First-principles data

cubic CoIrGe$_2$ in Fm$\bar{3}$m
functional: DFT-LDA
density of states within about 0.2 eV of the Fermi energy: 0.865 states/eV per atom
mean carrier speed at the Fermi energy: 3.428 10⁵ m/s
near-E$_F$ spin polarization: -36.25 %
largest on-site spin moment: 0.962 μB

monoclinic ZnMgSe$_2$ in Cm
functional: optB86b-vdW
computed largest E$_g$ near the Fermi energy: 1.712 eV
computed energy gap between occupied and unoccupied states: 1.712 eV

BaMg2Ge2 in I4/mmm, Pb substituting for Mg, 1 in 10
functional: HSE06 hybrid DFT
density of states within about 0.4 eV of the Fermi energy: 0.304 states/eV per atom

Ge$_2$SnF$_8$, $\mathrm{V_{F}}^{×}$ (site 1 of 3) in a sheet, periodic cell with 33 atoms
functional: vdW-DF2
remark: doubtful
ionization potential (IP): 6.0 eV

tetragonal CdSiP$_2$ (1 1 0) surface in I$\bar{4}$2d, thickness t = 18.0 Å
functional: HSE06 hybrid DFT
surface energy per unit area: 0.8 J m-2

Sc4RuZnGa2 in R-3m
functional: PET-OMat-S (machine-learned potential)
elastic constant C$_{44}$: 38.63 GPa
isotropic Poisson ratio (VRH): 0.286
longitudinal wave velocity of the polycrystalline aggregate: 5.293 km s⁻¹
v$_t$ (polycrystal): 2.897 km s⁻¹
Debye temperature from elastic constants: 365.7 K

rhombohedral SnInBr$_3$ in R3c, $\mathrm{Pb_{In}}$, site fraction 1/6
functional: HSE06 hybrid DFT
remark: doubtful: it includes the strain energy of another functional's geometry
substitution energy E$_{sub}$: 1.3 eV

cubic AgScFr$_2$Cl$_6$ in Fm$\bar{3}$m
functional: HSE06 hybrid DFT
conduction-band effective mass: 0.58 m0

orthorhombic In$_3$RhIr$_2$Ti$_2$Zr in Amm2
functional: HSE06 hybrid DFT
volume per atom: 17 Å³/atom

hexagonal ZnNi$_3$Si$_2$ in P6/mmm
functional: r2SCAN meta-GGA
cell parameter a: 4.919 Å
lattice parameter c: 3.682 Å

tetragonal SnAg$_5$Mg$_4$ (1 1 0) surface in P4/mmm, thickness t = 7.2 Å
functional: HSE06 hybrid DFT
density of states within about 0.2 eV of the Fermi energy: 0.353 states/eV per atom

trigonal VWTa$_2$S$_8$ in P3m1
functional: rVV10
cell parameter a: 3.293 Å
lattice parameter c: 24.59 Å